{"compound": "MgVCoPd₅", "space_group": "P4/mmm", "method": "DFT-PBEsol", "magnetic moment [Bohr magnetons per atom]": 0.17}
{"compound": "Au₃GaO₄", "space_group": "Cmmm", "method": "DFT (r2SCAN)", "computed band gap [eV]": 0.00}
{"compound": "Mn₄Rh₃Pt(201) slab", "space_group": "P4/mmm", "method": "DFT (r2SCAN)", "E_vac − EF [eV]": 4.65}
{"compound": "Zn₃BN₃", "space_group": "P2₁/c", "method": "DFT (r2SCAN)", "magnetic moment [Bohr magnetons per atom]": 0.00}
{"compound": "LaVP₂", "space_group": "P4/nmm", "method": "r²SCAN+rVV10", "largest atomic magnetic moment [Bohr magnetons]": 1.54, "spontaneous magnetization [T]": 0.27, "absolute value of the spin polarization at EF [%]": 92, "magnetic energy difference ΔE = E_other − EFM (lowest-energy other order) [meV per magnetic atom]": 29}
{"compound": "Ta₃NiH₄", "space_group": "P4", "method": "a learned potential, on a structure that the potential relaxed and DFT didn't", "volume after relaxation with a machine-learning interatomic potential instead of DFT [Å^3/atom]": 9.15, "formation energy from a machine-learning potential on its own relaxed structure without DFT relaxation [eV atom⁻¹]": -0.086, "MLP-predicted formation energy with respect to competing phases for a structure relaxed by the MLP only, without DFT [meV atom⁻¹]": 104}
{"compound": "RaMn₂N₂", "space_group": "I4/mmm", "method": "hybrid DFT (HSE06)", "computed Eg^dir [eV]": 1.61}
{"compound": "Y3Fe4Ge2Si4", "space_group": "Cmmm", "method": "DFT (r2SCAN)", "volume [Å^3/atom]": 16.6}
{"compound": "LiFeAlH6", "space_group": "R3", "method": "DFT (r2SCAN)", "bulk modulus [GPa]": 47}
{"compound": "FeScSb₂O₆", "space_group": "Immm", "method": "r²SCAN+U+rVV10", "magnetic moment [Bohr magnetons per atom]": 0.00}
{"compound": "Sr₇Ta₄V₂O₂₁", "space_group": "P1", "method": "DFT (r2SCAN)", "computed band gap [eV]": 0.59}
{"compound": "Pt₂Al₃Si", "space_group": "P4/nmm", "method": "DFT (r2SCAN)", "volume [Å^3/atom]": 16.8}
{"compound": "Ba₂CrMnRu₂H₁₂", "space_group": "Pc", "method": "r²SCANh", "remark": "the magnetic order is undecided", "magnetic moment [Bohr magnetons per atom]": 0.00}
{"compound": "SrCr₃Si", "space_group": "P4/nmm", "method": "DFT (r2SCAN)", "heat of formation [eV atom⁻¹]": -0.15}
{"compound": "BaHfWO6", "space_group": "Pna21", "method": "DFT (r2SCAN)", "heat of formation [eV atom⁻¹]": -3.12}
{"compound": "Sc3AlTe6", "space_group": "P-1", "system": "no spin", "method": "r²SCAN+rVV10", "volume [Å^3/atom]": 30.7}